formula & space group & case & theory & remark & result \\
\hline
tetragonal ZrNbNi$_2$Si$_4$ (zirconium niobium nickel silicide) & P4mm, no. 99 & - & vdW-DF3-opt2 & - & density of states within about 0.2 eV of the Fermi level 0.713 states/eV per atom \\
tetragonal WRu$_4$ intermetallic & I4/m, no. 87 & - & r2SCAN+rVV10 & - & density of states within about 0.2 eV of the Fermi level 0.958 states/eV per atom \\
La5BiSe4 & I4/m & - & DFT-r2SCAN & - & density of states within about 0.2 eV of the Fermi level 0.542 states/eV per atom \\
rhombohedral CuO (copper oxide) & R3m, no. 160 & +2.4% biaxial strain in the (0001) plane, other dimensions held & WC & - & density of states within about 0.2 eV of the Fermi level 1.261 states/eV per atom \\
tetragonal RhCo$_4$Ga$_5$ intermetallic & P4/mmm, no. 123 & +1% uniaxial strain along [001], other dimensions held & DFT-HSE06 & - & density of states within about 0.2 eV of the Fermi level 0.319 states/eV per atom; spin polarisation near the Fermi level -22.63 %; largest spin moment on one atom 1.230 μB \\
cubic TiF$_3$ & - & - & PBEsol+SOC & - & density of states within about 0.2 eV of the Fermi level 0.541 states/eV per atom; largest spin moment on one atom 0.913 μB; largest orbital moment on one atom, in size 0.026 μB \\
Ta2Pd & I4/mcm & - & DFT-PBEsol & - & density of states within about 0.2 eV of the Fermi level 0.962 states/eV per atom \\
tetragonal Ta$_2$Co$_3$NiSi$_4$ (tantalum cobalt nickel silicide) & P$\bar{4}$m2, no. 115 & - & DFT-r2SCAN & doubtful & density of states within about 0.2 eV of the Fermi level 0.337 states/eV per atom \\